Relaxed structures from a DFT study of Ru(EtCp)2 adsorbed on bare monoclinic ZrO2(-111)

They can include metastable forms and reference structures, such as a clean host or a free molecule. Learned potentials proposed many of the starting structures, and made any amorphous part.

A slab (C14H18O72RuZr36), relaxed in r2SCAN+rVV10 with the first 36 atoms held:
141
Lattice="11.9703 0 0 -4.9808 11.1149 0 0 0 33" pbc="T T F"
O 8.003 3.232 5
O 2.352 6.937 5
O -3.298 10.642 5
O 10.682 0.442 5.446
O 5.032 4.147 5.446
O -0.619 7.852 5.446
O 4.436 0.532 5.537
O -1.214 4.237 5.537
O 5.106 7.942 5.537
O 8.232 0.659 5.926
Zr 9.528 2.347 5.899
O 2.582 4.364 5.926
Zr 3.877 6.052 5.899
O -3.069 8.069 5.926
Zr -1.773 9.757 5.899
O 1.8 2.027 6.142
O 8.12 5.732 6.142
O 2.47 9.437 6.142
Zr 3.832 2.599 6.155
Zr -1.819 6.304 6.155
Zr 4.501 10.009 6.155
Zr 6.307 0.128 6.431
Zr 0.589 0.353 6.428
Zr 0.657 3.833 6.431
Zr 6.909 4.058 6.428
Zr 6.976 7.538 6.431
Zr 1.258 7.763 6.428
O 5.876 2.143 6.948
O 0.226 5.848 6.948
O 6.546 9.553 6.948
O -0.562 2.257 7.149
O 5.758 5.962 7.149
O 0.108 9.667 7.149
O 8.593 3.098 7.498
O 2.943 6.803 7.498
O -2.708 10.508 7.498
O 3.774 2.964 8.14
O -1.874 6.662 8.132
O 4.446 10.368 8.138
O 6.694 0.217 8.51
O 1.048 3.921 8.513
O 7.359 7.626 8.507
O 0.243 0.306 8.737
O 6.559 4.007 8.739
O 0.91 7.712 8.74
Zr 5.54 2.07 9.047
Zr -0.101 5.771 9.049
Zr 6.208 9.478 9.049
O 4.249 0.473 9.19
O -1.396 4.174 9.201
O 4.915 7.884 9.201
Zr -0.278 2.292 9.293
Zr 6.042 5.998 9.29
Zr 0.392 9.703 9.288
Zr 8.62 3.608 9.518
Zr 2.963 7.309 9.525
Zr -2.682 11.022 9.514
O 9.739 1.719 9.601
O 4.094 5.429 9.616
O -1.558 9.134 9.612
Zr -2.856 7.538 9.743
Zr 8.449 0.128 9.755
Zr 2.798 3.838 9.77
O 1.78 1.896 10.078
O 8.102 5.594 10.064
O 2.449 9.302 10.068
O 7.298 1.98 10.298
O 1.65 5.684 10.31
O -4.004 9.394 10.291
O -1.108 6.636 10.642
O 4.559 2.932 10.669
O 5.237 10.351 10.671
O -0.265 2.781 11.32
O 6.1 6.55 11.299
O 0.432 10.249 11.304
O 8.919 3.639 11.659
O 3.247 7.364 11.675
O -2.394 11.054 11.653
O -3.183 7.47 11.846
O 8.12 0.053 11.857
O 2.451 3.76 11.879
Zr 1.442 1.837 12.367
Zr 7.694 2.064 12.378
Zr 7.759 5.55 12.372
Zr 2.051 5.778 12.416
Zr 2.11 9.252 12.364
Zr -3.613 9.479 12.371
Zr 4.525 3.299 12.647
O 6.558 3.87 12.644
Zr -1.15 7.01 12.612
O 0.863 7.592 12.554
O 0.227 0.173 12.67
Zr 5.186 10.713 12.653
O 0.089 5.244 12.845
O 5.779 1.534 12.923
Zr -1.183 3.559 12.918
Zr 5.145 7.259 12.902
O 6.443 8.958 12.906
Zr -0.51 10.961 12.906
O 4.026 5.357 13.116
O 9.553 1.659 13.294
O -1.747 9.076 13.273
O 3.31 1.739 13.36
O -2.348 5.471 13.356
O 3.986 9.173 13.363
O 0.36 2.675 13.816
O 6.668 6.365 13.811
O 1 10.043 13.811
H 1.583 4.197 14.815
H 0.748 6.814 14.957
H 5.062 3.902 15.143
C 2.13 5.039 15.238
C 1.688 6.415 15.299
H -0.786 4.645 15.527
H 3.718 2.874 15.694
H 9.989 3.317 15.659
C 4.299 3.768 15.935
C 3.406 4.964 15.893
C 2.687 7.173 15.99
C -1.437 4.093 16.21
H 2.643 8.233 16.184
C 3.738 6.278 16.349
H 9.791 4.795 16.594
H 0.048 2.692 16.875
H 4.642 6.549 16.873
H 5.684 2.688 17.203
C 5.054 3.578 17.246
C -0.607 3.449 17.315
Ru 1.855 5.6 17.288
H 5.696 4.433 17.458
H -1.275 2.92 18.006
H -0.873 6.361 17.962
H 4.352 3.47 18.074
C 0.23 4.412 18.1
C -0.035 5.8 18.348
H 1.91 3.116 18.805
C 1.446 4.091 18.789
C 1.009 6.325 19.167
C 1.929 5.267 19.441
H 1.089 7.343 19.516
H 2.823 5.342 20.04

A slab (C14H18O72RuZr36), relaxed in r2SCAN+rVV10 with the first 36 atoms held:
141
Lattice="11.9703 0 0 -4.9808 11.1149 0 0 0 33" pbc="T T F"
O 8.003 3.232 5
O 2.352 6.937 5
O -3.298 10.642 5
O 10.682 0.442 5.446
O 5.032 4.147 5.446
O -0.619 7.852 5.446
O 4.436 0.532 5.537
O -1.214 4.237 5.537
O 5.106 7.942 5.537
O 8.232 0.659 5.926
Zr 9.528 2.347 5.899
O 2.582 4.364 5.926
Zr 3.877 6.052 5.899
O -3.069 8.069 5.926
Zr -1.773 9.757 5.899
O 1.8 2.027 6.142
O 8.12 5.732 6.142
O 2.47 9.437 6.142
Zr 3.832 2.599 6.155
Zr -1.819 6.304 6.155
Zr 4.501 10.009 6.155
Zr 6.307 0.128 6.431
Zr 0.589 0.353 6.428
Zr 0.657 3.833 6.431
Zr 6.909 4.058 6.428
Zr 6.976 7.538 6.431
Zr 1.258 7.763 6.428
O 5.876 2.143 6.948
O 0.226 5.848 6.948
O 6.546 9.553 6.948
O -0.562 2.257 7.149
O 5.758 5.962 7.149
O 0.108 9.667 7.149
O 8.593 3.098 7.498
O 2.943 6.803 7.498
O -2.708 10.508 7.498
O 3.776 2.952 8.137
O -1.877 6.668 8.138
O 4.444 10.367 8.136
O 6.691 0.216 8.51
O 1.045 3.919 8.508
O 7.364 7.626 8.513
O 0.241 0.301 8.74
O 6.563 4.008 8.736
O 0.909 7.716 8.738
Zr 5.542 2.066 9.049
Zr -0.11 5.774 9.044
Zr 6.215 9.478 9.054
O 4.248 0.471 9.211
O -1.401 4.178 9.188
O 4.923 7.88 9.205
Zr -0.279 2.29 9.285
Zr 6.043 5.995 9.288
Zr 0.391 9.706 9.299
Zr 8.619 3.613 9.517
Zr 2.966 7.316 9.515
Zr -2.686 11.007 9.524
O 9.743 1.724 9.613
O 4.087 5.426 9.595
O -1.559 9.132 9.612
Zr 2.801 3.836 9.75
Zr 8.448 0.126 9.754
Zr -2.858 7.54 9.766
O 1.782 1.885 10.07
O 8.1 5.6 10.072
O 2.446 9.304 10.072
O 7.298 1.98 10.296
O 1.645 5.686 10.292
O -3.999 9.39 10.31
O 4.573 2.949 10.665
O -1.092 6.638 10.662
O 5.211 10.341 10.654
O -0.236 2.838 11.298
O 6.058 6.475 11.313
O 0.428 10.232 11.321
O 3.263 7.343 11.649
O 8.906 3.649 11.652
O -2.399 11.057 11.688
O 2.468 3.76 11.846
O 8.12 0.055 11.862
O -3.204 7.461 11.869
Zr 1.445 1.84 12.344
Zr 7.687 2.072 12.374
Zr 7.758 5.551 12.383
Zr 2.041 5.767 12.373
Zr 2.105 9.251 12.377
Zr -3.596 9.478 12.419
O 0.188 0.177 12.557
Zr 4.518 3.308 12.645
Zr -1.124 7.001 12.635
O 0.908 7.571 12.649
Zr 5.172 10.709 12.637
O 6.552 3.878 12.685
O 6.408 8.947 12.829
O 5.77 1.542 12.91
Zr -1.181 3.546 12.902
O 0.131 5.232 12.92
Zr 5.128 7.26 12.894
Zr -0.51 10.955 12.939
O -1.638 9.018 13.153
O 9.552 1.682 13.271
O 3.318 1.783 13.346
O 3.903 5.368 13.282
O -2.335 5.445 13.364
O 3.974 9.148 13.367
O 0.334 2.622 13.803
O 6.667 6.4 13.818
O 1.032 10.075 13.824
H 1.195 0.548 14.799
H 7.311 9.057 14.984
C -3.237 10.819 15.191
C -3.709 9.456 15.315
H 5.868 10.955 15.397
H -2.365 6.676 15.501
H 4.089 10.851 15.57
C -1.952 10.881 15.829
H 3.632 0.657 15.93
C -2.727 8.7 16.041
C 10 0.012 16.071
H 9.971 1.086 16.261
H 8.099 6.945 16.314
C -2.818 7.237 16.331
C -1.652 9.586 16.353
H -0.748 9.323 16.879
H 5.152 9.245 17.117
Ru -3.52 10.341 17.263
C 5.196 10.314 17.35
C -2.162 6.821 17.64
H -1.091 7.031 17.637
H -0.096 1.635 17.689
H -2.287 5.75 17.811
H 4.348 10.515 18.015
C 6.468 10.585 18.094
C 0.179 0.717 18.187
H -2.605 7.36 18.48
C 7.199 9.633 18.882
C 1.33 0.531 19.011
H 6.924 8.598 19.02
H 2.059 1.287 19.258
C -3.631 10.286 19.443
H -2.889 9.834 20.083
